First-principles data

With HSE, we obtain for monoclinic ordered FrSr0.75Ca0.25Bi (Pm) a Heyd–Scuseria–Ernzerhof (HSE06) bulk modulus B of 18 GPa, a modulus of rigidity from HSE06 of 10 GPa and an E (HSE06) of 26 GPa.

Calculations on trigonal LuNiGa2S5 (P3m1) with rev-vdW-DF2 yield a ΔHf of -0.99 eV per atom.

Calculations on tetragonal LiReO4 (lithium rhenate(VII)) (P4_2/mnm) with r²SCAN yield a net spin moment of 0.00 μB per atom.

Calculations on monoclinic Ag2HfSiO5 (P2_1/c) with r2SCAN+rVV10 yield a calculated density of 7.16 g/cc, a signed distance to the hull of all other phases (positive above) of 49 meV atom⁻¹ and a cohesive energy of 5.91 eV per atom.

With r2SCAN+U, we obtain for orthorhombic Fe2O(AsO4) (Pnma) a net spin moment of 0.00 μB per atom.

Calculations on rhombohedral Li2Sc3P3S (R3m) with r²SCAN yield a net spin moment of 0.00 μB per atom.

With r²SCAN, we obtain for hexagonal Ti7B3 (P6_3/mcm) a highest magnetic moment on any atom of 0.69 μ_B, a magnetization of 0.00 T, an unsigned degree of spin polarisation at EF of 0.00 % and a min(E_non-FM) − EFM of -33 meV per magnetic atom.

Calculations on orthorhombic Ge3N4 (trigermanium tetranitride) (Cmmm) with r²SCAN yield an atomic volume of 10.3 Å^3/atom.